Crystal, Space group, Case, Method, Outward displacement from the bulk site (normal to the vicinal surface) [Å], Mean change in its bond lengths from the bulk [%]
AlRu, "Pm-3m, no. 221", "ledge along [1-11] on the (110)-oriented surface, stepped (6 5 -1) face without reconstruction, monolayer steps, 13.4 Å terrace width, mean of the 10-coordinate Al atoms counting bonds up to 3.09 Å", GGA-PBEsol, -0.01, -0.2